Simulation summary

Formula; Symmetry; Case; Theory; Shortest O-Si distance [Å]; Shortest O-V distance [Å]
VSi2; P6222; oxygen at an interstitial site, another low-energy site, O with 2 Si and 1 V neighbors, 1.39 Å from the nearest ideal Si lattice position; r²SCAN; 1.71; 1.94